First-principles data

LiNiF3 (R-3), neutral Ni vacancy (site 2 of 2), 40-atom cell
functional: DD-RSH-CAM
calculated widest band gap in the vicinity of the Fermi level: 6.921 eV
calculated energy gap between occupied and unoccupied states: 0.000 eV
net μ_spin per cell: 0.000 μB
maximum local spin moment: 1.869 μB